Simulation summary

r²SCAN, at 300 K with vibrations predicts that AlBe3CuO5 in P6_3mc has a vibrationally corrected r²SCAN volume at 300 K of 8.11 Å³/atom.
r²SCAN gives L21 InCu2Dy (remark: 4f moments left out) a magnetization M of 0.00 μB per atom.
r²SCAN gives WSr3O6 in R-3c a bulk modulus B0 of 96 GPa.
r²SCAN, from the optical spectrum predicts that CuTmAsO in P4/nmm has a ħω_p (Drude) of 3.74 eV.
r²SCAN gives SnGeSi2 in I-42d a density of 4.26 g cm⁻³, an E_hull (compound itself excluded from the hull) of 99 meV per atom and an E_coh of 4.02 eV per atom.
r²SCAN gives Nb2Zn3Al3 in Pmmm (spin-orbit: if heavy) an electrical resistivity of a square nanowire 8 nm wide at 300 K (r2SCAN, with any SOC correction) of 31.5 micro-ohm cm.
r²SCAN+rVV10 predicts that PrRbSe4 in I4/mcm has a maximum zone-center phonon frequency without the nonanalytic correction of 268 1/cm, a position of the strongest Raman peak of 258 1/cm, a dS/dΩ of the strongest Raman line with ω > 50 cm⁻¹ of 7263.9 10⁻⁹ per cm and steradian, a strongest-peak-to-total Raman area ratio A_peak/A_total of 68 % and a combined scattering efficiency of all Raman peaks above 50 cm⁻¹ (longitudinal optical phonons omitted) of 10720.4 10⁻⁹ per cm and steradian.
GGA-PBEsol gives the Mo2SiAs (11-24) surface in P-6m2 a surface energy σ of 2.34 J/m2.
r²SCAN+rVV10 gives Al4As2S3 in Cmc2_1 an E_f of -0.94 eV per atom.
r²SCAN gives CdZr3O in Pm-3m a calculated bandgap energy of 0.00 eV.
r²SCAN+rVV10 predicts that Mg3H4O in P3m1 has a bulk modulus B0 of 35 GPa.
HSE gives Cs2Mg2(SO4)3 in P213 a mean atomic volume of 14.0 Å³/atom.